Calculated properties

Formula & Space group & Case & Functional & Density of states within about 0.4 eV of the Fermi level [states/eV per atom] \\
\hline
Hf$_4$GaN$_2$ & P2$_1$/m & neutral Hf vacancy defect (3-fold site), 28-atom supercell & r2SCAN+D3(BJ) & 0.312 \\